Simulation summary

Formula	Symmetry	Case	Functional	Result
HfW2N3	P-3m1	-	PET-OMAD-S (machine-learned potential)	arithmetic mean of the Voigt and Reuss shear moduli 122.3 GPa; Hill Young's modulus EH 329.2 GPa; elastic stiffness coefficient c11 505.6 GPa; elastic stiffness coefficient c12 247.4 GPa; elastic stiffness coefficient c13 308.2 GPa; elastic stiffness coefficient c33 453.3 GPa
MgZn3S2Se2	P3m1	at 4 GPa	PBEsol	orientationally averaged effective hole mass (harmonic average) 0.345 mₑ